When rock salt zinc sulphide is calculated with r²SCAN, the ρ is 4.984 g/cm^3, the ⟨d$_{NN}$⟩ is 2.532 angstrom, the lattice parameter a is 5.064 angstrom and the minimum Zn–neighbor distance d$_{min}$ is 2.532 angstrom. When ZnS (wurtzite, P63mc) is measured, the density is 4.0859 g/cm³ (298 K, X-ray diffraction).
We ran PBE+D3(BJ) on Hf2 Se6 Ti1 (P$\bar{3}$m1) and found that its ρ is 7.043 g/cm^3, its ⟨d$_{NN}$⟩ is 2.630 angstrom, its lattice parameter a is 3.648 angstrom, its lattice parameter c is 17.98 angstrom and its average nearest-neighbor distance at the 6-coordinate Ti site is 2.578 angstrom.
When N2 O1 Zr2 (I4/mmm) is calculated with GGA-PBEsol, the ρ is 4.283 g/cm^3, the ⟨d$_{NN}$⟩ is 2.035 angstrom, the lattice parameter a is 3.991 angstrom, the lattice parameter c is 11.02 angstrom and the average nearest-neighbor distance at the 4-coordinate Zr site is 2.101 angstrom.
We ran GGA-PBEsol on Cd1 Te3 Zn2 (P6$_{3}$mc) and found that its ρ is 5.790 g/cm^3, its ⟨d$_{NN}$⟩ is 2.658 angstrom, its lattice parameter a is 4.369 angstrom, its lattice parameter c is 21.72 angstrom and its average nearest-neighbor distance at the 4-coordinate Te site is 2.691 angstrom.
When La2 O6 Ru1 Sc1 (P4/mmm) is calculated with GGA-PBEsol, the ρ is 6.889 g/cm^3, the ⟨d$_{NN}$⟩ is 2.140 angstrom, the lattice parameter a is 3.967 angstrom, the lattice parameter c is 7.965 angstrom and the average nearest-neighbor distance at the 6-coordinate Sc site is 1.995 angstrom.
We ran DFT-LDA on Li7 S6 Ta1 (R3) and found that its ρ is 3.098 g/cm^3, its ⟨d$_{NN}$⟩ is 2.353 angstrom, its lattice parameter a is 6.713 angstrom, its lattice parameter c is 17.39 angstrom and its average distance from the S site to its first coordination shell is 2.401 angstrom.
When stishovite (silica) (P4$_{2}$/mnm) is calculated with GGA-PBEsol, the ρ is 4.228 g/cm^3, the ⟨d$_{NN}$⟩ is 1.768 angstrom, the lattice parameter a is 4.194 angstrom, the lattice parameter c is 2.683 angstrom and the average nearest-neighbor distance at the 6-coordinate Si site is 1.783 angstrom. When it is measured, the density is 4.287 g/cm³ (stishovite, X-ray density) and a = 4.179, c = 2.665 Å (stishovite, 298 K, X-ray diffraction).
When Cd1 Mn1 S2 (P$\bar{3}$m1) is calculated with GGA-PBE (remark: not the ground state), the ρ is 4.972 g/cm^3, the ⟨d$_{NN}$⟩ is 2.652 angstrom, the lattice parameter a is 3.765 angstrom, the lattice parameter c is 6.297 angstrom and the average nearest-neighbor distance at the 6-coordinate S site is 2.686 angstrom.
When Hf1 S1 Se1 (P$\bar{6}$m2) is calculated with PBE+D3(BJ), the ρ is 7.043 g/cm^3, the ⟨d$_{NN}$⟩ is 2.625 angstrom, the lattice parameter a is 3.571 angstrom, the lattice parameter c is 12.36 angstrom and the average nearest-neighbor distance at the 6-coordinate Hf site is 2.625 angstrom.
When sodium chloride (P6$_{3}$/mmc) (starting prototype: wurtzite) is calculated with GGA-PBE, the ρ is 1.742 g/cm^3, the ⟨d$_{NN}$⟩ is 2.755 angstrom, the lattice parameter a is 4.772 angstrom, the lattice parameter c is 5.648 angstrom and the minimum Na–neighbor distance d$_{min}$ is 2.755 angstrom. In the lab, NaCl (Fm-3m) shows a density of 2.16 g/cm³ (300 K).
When greenockite (cadmium sulphide) is calculated with GGA-PBE, the ρ is 4.594 g/cm^3, the ⟨d$_{NN}$⟩ is 2.568 angstrom, the lattice parameter a is 4.200 angstrom, the lattice parameter c is 6.836 angstrom and the average nearest-neighbor distance at the 4-coordinate Cd site is 2.569 angstrom. In experiments on it, the density is 4.82 g/cm³ (300 K) and a = 4.136, c = 6.713 Å (hexagonal).
We ran GGA-PBE on ZnPb3 (I4/mmm) and found that its ρ is 9.931 g/cm^3, its ⟨d$_{NN}$⟩ is 3.417 angstrom, its lattice parameter a is 4.832 angstrom, its lattice parameter c is 9.841 angstrom and its minimum Pb–neighbor distance d$_{min}$ is 3.417 angstrom.
When La2 Lu1 O6 Y1 (P3m1) (ordered P3m1 structure with 30% unlike-atom pairs) is calculated with GGA-PBE, the ρ is 7.100 g/cm^3, the ⟨d$_{NN}$⟩ is 2.322 angstrom, the lattice parameter a is 3.791 angstrom and the lattice parameter c is 23.97 angstrom.
We ran GGA-PBEsol on As2 Ga4 P1 Sb1 (Cm) and found that its ρ is 5.157 g/cm^3, its ⟨d$_{NN}$⟩ is 2.424 angstrom, its lattice parameter a is 13.41 angstrom, its b is 4.047 angstrom, its lattice parameter c is 7.008 angstrom and its conventional unit cell angle β is 100.0 degrees.
When As1 B4 P2 Sb1 (Cm) is calculated with GGA-PBE, the ρ is 4.518 g/cm^3, the ⟨d$_{NN}$⟩ is 2.012 angstrom, the lattice parameter a is 11.28 angstrom, the b is 3.393 angstrom, the lattice parameter c is 5.889 angstrom and the conventional unit cell angle β is 99.96 degrees.
We ran GGA-PBEsol on SiGe7 (P3m1) and found that its ρ is 4.941 g/cm^3, its ⟨d$_{NN}$⟩ is 2.441 angstrom, its lattice parameter a is 3.987 angstrom, its lattice parameter c is 13.10 angstrom and its average nearest-neighbor distance at the 4-coordinate Si site is 2.429 angstrom.
When TaNb3Se8 (P2/m) is calculated with PBE+D3(BJ), the ρ is 7.085 g/cm^3, the ⟨d$_{NN}$⟩ is 2.595 angstrom, the lattice parameter a is 5.912 angstrom, the b is 3.419 angstrom, the lattice parameter c is 12.81 angstrom and the conventional unit cell angle β is 98.93 degrees.
When Ni1 Pt1 (Pm$\bar{3}$m) is calculated with GGA-PBEsol, the ρ is 16.54 g/cm^3, the ⟨d$_{NN}$⟩ is 2.548 angstrom, the lattice parameter a is 2.943 angstrom and the average nearest-neighbor distance at the 8-coordinate Ni site is 2.548 angstrom.
When SnSi2O6 (C2) is calculated with GGA-PBEsol, the ρ is 3.533 g/cm^3, the ⟨d$_{NN}$⟩ is 1.662 angstrom, the lattice parameter a is 9.198 angstrom, the b is 4.869 angstrom, the lattice parameter c is 5.687 angstrom and the conventional unit cell angle β is 90.69 degrees.
We ran GGA-PBE on B2 nickel monoaluminide (Pm$\bar{3}$m) (under uniaxial strain of -2.4% in the [001] direction) and found that its ρ is 5.903 g/cm^3, its ⟨d$_{NN}$⟩ is 2.502 angstrom, its shortest center-to-vertex distance in the Ni coordination polyhedron is 2.502 angstrom, its d$_{max}$ from Ni to its first coordination shell is 2.502 angstrom and its ⟨ε$_{⊥}$⟩ is 0.997 %. Experiment gives unstrained NiAl (Pm-3m) a density of 5850 kg/m³.
When Hf1 Se6 Sn1 Zr1 (P3m1) is calculated with PBE+D3(BJ), the ρ is 6.420 g/cm^3, the ⟨d$_{NN}$⟩ is 2.692 angstrom, the lattice parameter a is 3.761 angstrom, the lattice parameter c is 18.21 angstrom and the average nearest-neighbor distance at the 3-coordinate Se site is 2.692 angstrom.
When Ga3 O6 Sc1 (Cm) is calculated with GGA-PBE, the ρ is 5.273 g/cm^3, the ⟨d$_{NN}$⟩ is 1.932 angstrom, the lattice parameter a is 11.33 angstrom, the b is 3.103 angstrom, the lattice parameter c is 6.528 angstrom and the conventional unit cell angle β is 106.1 degrees.
We ran GGA-PBE on Bi2 Mn1 O6 Sc1 (R3) and found that its ρ is 7.625 g/cm^3, its ⟨d$_{NN}$⟩ is 2.096 angstrom, its lattice parameter a is 5.691 angstrom, its lattice parameter c is 14.30 angstrom and its average nearest-neighbor distance at the 6-coordinate Mn site is 2.048 angstrom.
When Ge2 P1 S5 V1 (P3m1) is calculated with rVV10, the ρ is 3.662 g/cm^3, the ⟨d$_{NN}$⟩ is 2.491 angstrom, the lattice parameter a is 3.670 angstrom, the lattice parameter c is 15.07 angstrom and the average nearest-neighbor distance at the 6-coordinate P site is 2.621 angstrom.
We ran GGA-PBE on La1 O6 Ti1 Y2 (P3m1) and found that its ρ is 5.667 g/cm^3, its ⟨d$_{NN}$⟩ is 2.242 angstrom, its lattice parameter a is 3.687 angstrom, its lattice parameter c is 11.47 angstrom and its average nearest-neighbor distance at the 4-coordinate Ti site is 2.127 angstrom.
When Na1 Sb2 Se4 Tl1 (C2/m) is calculated with GGA-PBEsol, the ρ is 6.159 g/cm^3, the ⟨d$_{NN}$⟩ is 2.863 angstrom, the lattice parameter a is 14.47 angstrom, the b is 4.128 angstrom, the lattice parameter c is 7.205 angstrom and the conventional unit cell angle β is 99.83 degrees.
We ran GGA-PBEsol on ordered Sc$_{0.75}$Al$_{0.25}$N (P$\bar{6}$m2) and found that its ρ is 3.652 g/cm^3, its ⟨d$_{NN}$⟩ is 2.090 angstrom, its lattice parameter a is 3.621 angstrom, its lattice parameter c is 8.725 angstrom and its average nearest-neighbor distance at the 4-coordinate Sc site is 2.110 angstrom.
When Ag1 O1 Se1 Y1 (I4$_{1}$md) is calculated with GGA-PBEsol, the ρ is 6.501 g/cm^3, the ⟨d$_{NN}$⟩ is 2.328 angstrom, the lattice parameter a is 5.302 angstrom, the lattice parameter c is 10.60 angstrom and the average distance from the Y site to its first coordination shell is 2.070 angstrom.
We ran GGA-PBEsol on Co6Zn2CSe (P4/mmm) and found that its ρ is 7.568 g/cm^3, its ⟨d$_{NN}$⟩ is 2.075 angstrom, its lattice parameter a is 4.019 angstrom, its lattice parameter c is 7.814 angstrom and its average distance from the Co site to its first coordination shell is 1.956 angstrom.
We ran GGA-PBEsol on In2Al2PSb3 (P3m1) and found that its ρ is 4.783 g/cm^3, its ⟨d$_{NN}$⟩ is 2.602 angstrom, its lattice parameter a is 4.359 angstrom, its lattice parameter c is 14.34 angstrom and its average nearest-neighbor distance at the 4-coordinate Al site is 2.634 angstrom.
When Ba1 Hg1 (Pm$\bar{3}$m) (+2% isotropic strain within the (001) plane) is calculated with GGA-PBE, the ρ is 7.312 g/cm^3, the ⟨d$_{NN}$⟩ is 3.681 angstrom, the shortest center-to-vertex distance in the Hg coordination polyhedron is 3.681 angstrom, the d$_{max}$ from Hg to its first coordination shell is 3.681 angstrom and the out-of-plane strain normal to (001) is -1.234 %.
When Ag1 Au2 Sn1 (Pmm2) is calculated with GGA-PBEsol, the ρ is 13.96 g/cm^3, the ⟨d$_{NN}$⟩ is 2.910 angstrom, the lattice parameter a is 4.873 angstrom, the b is 5.848 angstrom, the lattice parameter c is 5.178 angstrom and the average nearest-neighbor distance at the 12-coordinate Au site is 2.966 angstrom.